theta-Al₂O₃ (C2/m, monoclinic), Hf incorporated on the Al sublattice adjacent to an Al-site vacancy, charge 0, spin 1, on the Al site with 4 O at a mean 1.77 Å and the Al site with 4 O at a mean 1.77 Å, about Cs symmetry, nucleus: Al with 4 O at 1.75 to 1.79 Å, 3.19 Å from the atom with the most spin, mean of 2 alike | r2SCAN on HSE06 geometries (remark: the ground state is unsure) | ²⁷Al nuclear quadrupole coupling constant (NQCC) 5.30 MHz | spin density integrated over the atom's Voronoi cell -0.001 electrons
wurtzite AlN (P63mc), Mg on Al's site next to Si on Al's site, charge +1, spin 1/2, about C1 symmetry, nucleus: Al with 4 N at 1.87 to 1.91 Å, 1.91 Å from the atom with the most spin | PBEsol on HSE06 geometries | ²⁷Al nuclear quadrupole coupling constant (NQCC) 4.64 MHz | spin density integrated over the atom's Voronoi cell -0.001 electrons